Calculated properties

According to DFT-PBE, monoclinic CaBrCl (P2/m, monoclinic) (+1.2% biaxial strain in the (001) plane) has a hole eff. mass (directional harmonic avg.) of 2.028 m_0.
According to DFT-PBEsol, monoclinic Sc$_{3}$Ga$_{2}$N$_{5}$ (C2/m, monoclinic) (-2.25% biaxial strain in the (100) plane, other dimensions held) has a hole eff. mass (directional harmonic avg.) of 0.453 m_0, a strain-induced change in total energy of 18.56 meV atom⁻¹ and an average of the two in-plane principal stresses (tension taken as positive) of -12.94 GPa.
At the DFT-PBEsol level, monoclinic Y$_{7}$AlN$_{8}$ (Cm, monoclinic) shows a hole eff. mass (directional harmonic avg.) of 0.447 m_0.
According to DFT-PBEsol, monoclinic ZrSi$_{7}$C$_{8}$ (Pm, monoclinic) has a hole eff. mass (directional harmonic avg.) of 1.072 m_0, a VRH shear modulus G of 118.1 GPa, a Young's modulus (Voigt–Reuss–Hill average) of 297.1 GPa, a Poisson's ratio (Voigt–Reuss–Hill average) of 0.258 and a longitudinal wave velocity of the polycrystalline aggregate of 10.00 km/s.